NaMn3O6 (C2/m) was studied in PBEsol, where its heat of formation equals -1.83 eV per atom. Within LDA, YZnPTe (R-3m) (remark: doubtful: it includes the strain energy of another functional's geometry) is found to have a heat of formation of -0.86 eV per atom. Within optPBE-vdW, Ta3C2 (Cmcm) (remark: doubtful: it includes the strain energy of another functional's geometry) is found to have a heat of formation of -0.48 eV per atom. ZrTaW (Imma) was studied in PBEsol, where its heat of formation equals -0.06 eV per atom. MnNiGe4 (P4/mmm) was studied in r2SCAN, where its heat of formation equals 0.03 eV per atom. HfSb (Cmcm) was studied in PBEsol, where its heat of formation equals -0.60 eV per atom. Within r²SCAN+rVV10, ScPt3Ge (P4mm) is found to have a heat of formation of -0.88 eV per atom. Zn2BeCd3Se6 (P3m1) was studied in HSE06, where its heat of formation equals -0.75 eV per atom. Rb2InBiCl6 (Fm-3m) was studied in WC, where its heat of formation equals -1.38 eV per atom. Within LDA, Pd2PtB2 (C2) (remark: doubtful: it includes the strain energy of another functional's geometry) is found to have a heat of formation of -0.20 eV per atom. Ba3Ta2O3S4 (P63) was studied in r²SCAN+rVV10 (remark: doubtful: it includes the strain energy of another functional's geometry), where its heat of formation equals -2.47 eV per atom. Within optB86b-vdW, trichromium silicide (Cr3Si) (Fm-3m) is found to have a heat of formation of -0.15 eV per atom. Experimentally, Cr3Si (Pm-3n) has a formation enthalpy of -30 kcal/mol (298 K). cesium calcium iodide (CsCaI3) (Cmcm) was studied in MACE-MPA-0 (machine-learned potential), where its heat of formation equals -1.77 eV per atom. Cr4VSe8 (P-3m1) was studied in PBEsol, where its heat of formation equals -0.51 eV per atom. Within rev-vdW-DF2, PtAgIr6 (P4/mmm) (remark: doubtful: it includes the strain energy of another functional's geometry) is found to have a heat of formation of 0.31 eV per atom. PdFe15 (Pm-3m) was studied in MACE-MPA-0 (machine-learned potential), where its heat of formation equals 0.03 eV per atom.